hexagonal Ga3PtCd3Ge2 [P-62m] by WC (remark: doubtful) -> near-Fermi-level density of states (DOS, window half-width ≈ 0.2 eV) 0.437 states/eV per atom
hexagonal BiInNaH [P6_3mc] by HSE06 -> density 5.500 g/cm³, average nearest-neighbor distance 2.314 angstrom, lattice parameter along the a axis 4.623 angstrom, unit cell dimension c 11.35 angstrom, average distance from the Bi site to its 3 nearest neighbors 2.905 angstrom
Pd6Si [P4/mmm], at 4 GPa by OFR2 -> calculated electronic band gap 0.00 eV
hexagonal ZnLaGe [P6_3/mmc] by OFR2 -> calculated electronic band gap 0.00 eV
δ-Ni2Si, under biaxial strain of -1.5% in the (100) plane by r2SCAN -> longest Si–neighbour distance in the first coordination sphere 2.808 angstrom, relative change in the (100) interplanar spacing 2.216 %
monoclinic Zn3Pt2Sr [C2/m] by PBEsol -> mean atomic volume 19.1 A^3/atom
monoclinic C2H6Hg2O6S2 [C2/c], external pressure of 4.5 GPa by LDA (remark: doubtful) -> hole effective mass (harmonic mean over directions) 1.309 m_0
monoclinic K5Br4I [C2/m], lattice parameters set to Tl5Br4I values by DD-PBE0 -> calculated direct band gap 6.550 eV
CsBiSe2 [R3m] by LDA -> bulk modulus B 39 GPa
monoclinic Al3In2Sc2Sb7 [Cm] by LDA -> near-Fermi-level density of states (DOS, window half-width ≈ 0.4 eV) 0.482 states/eV per atom
monoclinic BeAs2 [C2/c], under biaxial strain of -1.6% in the (001) plane by PBEsol -> calculated electronic band gap 0.20 eV
tetragonal Cu2BaO2 [I4_1/amd], under biaxial strain of +1.5% in the (110) plane by HSE06 -> relative change in the (110) interplanar spacing -1.992 %
rhombohedral GaV6N [R-3] by MACE-MPA-0 (machine-learned potential) -> bulk modulus B 131 GPa
Mg2SeTe [Pmc21], Pm order with 67% unlike pairs by HSE06 (remark: doubtful: a label or description may not fit the structure that was computed) -> relative energy vs. P3m1 ordering -12.66 meV/atom
trigonal GaInSSe [P3m1] by LDA -> calculated electronic band gap 0.26 eV
monoclinic Ge2Bi2S5 [Cm] by r2SCAN -> mean atomic volume 25.4 A^3/atom